Calculated properties

PBEsol on HSE06 geometries gives a pair made of a vanadium-for-silicon substitution and a sulfur-for-carbon substitution in 4H-silicon carbide (4H polytype, charge 0, spin 3/2, on the quasi-cubic site of C and the quasi-cubic site of Si, about Cs symmetry, nucleus: V with 4 C at 2.02 to 2.49 Å and 1 S at 2.30 Å, part of the defect and with the most spin) a spin density integrated over the atom's Voronoi cell of 1.883 electrons.

r2SCAN on HSE06 geometries gives a Bi$_{\mathrm{Si}}$ center in beta-silicon nitride (charge -2, spin 1/2, about Cs symmetry, nucleus: Si with 4 N at 1.71 to 1.74 Å, 5.66 Å from the atom with the most spin, mean of 2 alike) a spin density integrated over the atom's Voronoi cell of 0.001 electrons.